Crystal	Symmetry	Case	Functional	Remark	Conduction-band effective mass [m0]
ordered AlAs₀.₂₅Sb₀.₇₅	Cm	+1.5% biaxial strain parallel to (010)	DFT (PBEsol)	-	0.10
Lu₂Hf₂O₇ pyrochlore	-	-	DFT (PBE)	-	0.52
ordered In₀.₇₅Al₀.₂₅N	Pm	under biaxial strain of +3% in the (001) plane, other dimensions fixed	r2SCAN meta-GGA	-	0.08
Sr₂BiNbO₆	Pmm2	-	r2SCAN meta-GGA	-	1.85
YScGaN₃	Imm2	at 10 GPa	DFT (PBEsol)	-	0.33
GaAl₃B₂As₆	Cm	-0.5% biaxial strain parallel to (001)	DFT (PBE)	-	0.22
ordered In₀.₅Al₁.₅O₃	Cm	-	r2SCAN meta-GGA	-	0.34
ordered Sn₀.₁Si₀.₄Ge₀.₅	I4̄	uniaxially strained by +2% along [100]	r2SCAN meta-GGA	-	0.27
Y₂ScAlO₆	P6̄m2	-	AM05	-	0.88
Ti₃GeO₈	C2	-	DFT (PBEsol)	doubtful	1.33
Ga3AlP4	Cm	+1% biaxial strain in the (010) plane	MS2	doubtful: the k-points may have missed a band edge, or a crossing of bands	0.40
Y2ScTaO7	Cmmm	on the lattice of La2ScTaO7	DFT (PBE)	doubtful	2.65
ordered Hf₀.₇₅Ti₀.₂₅S₂	P4̄m2	-	DFT (PBE)	-	0.20
Be₂Cd₄SeTe₅	Pmm2	-	DFT (PBEsol)	-	0.12
MgZn₄Se₃Te₂	R3m	-	SCAN	-	0.14
RbPbI2Br	P4/mmm	at 2 GPa	rVV10	-	0.15